Simulation summary

compound & system & functional & remark & apparent activation energy relative to the gas-phase reactant [eV] \\
\hline
bond-breaking step BH$_{3}$* → BH$_{2}$* + H* on chlorine-precovered rhodium (211), 5.6 Cl nm⁻² & 1.07 nm² cell & optB88-vdW//rev-vdW-DF2 & the same calculation in rev-vdW-DF2 missed its lab check on clean surfaces' barriers; any barrier to entering the layer is left out; the top lies below the separated reactants or products & -1.58 \\
the reaction MoO2Cl2* → MoO2Cl* + Cl* on Mo(321) precovered with 12.6 NH per nm² & 1.11 nm² cell & optB88-vdW//rev-vdW-DF2 & the same calculation in rev-vdW-DF2 missed its lab check on clean surfaces' barriers; the saddle has no imaginary mode on a rigid slab & -3.50 \\
bond-breaking step CH$_{3}$OH* → CH$_{2}$OH* + H* on chlorine-precovered ruthenium (0001), 5.9 Cl nm⁻² & 1.02 nm² cell & RPBE//rev-vdW-DF2 & any barrier to entering the layer is left out & 0.95 \\
reaction Al(CH3)2Cl* → Al(CH3)2* + Cl* on Al-terminated RuAl(100) precovered with 2.5 Me-amd per nm² & 1.61 nm² cell, Me-amd: N,N'-dimethylacetamidinate & r2SCAN+rVV10//rev-vdW-DF2 & the same calculation in rev-vdW-DF2 missed its lab check on clean surfaces' barriers; the saddle has no imaginary mode on a rigid slab; the layer rearranges into a higher form than its reference, and a lower one may exist; any barrier to entering the layer is left out & -1.18 \\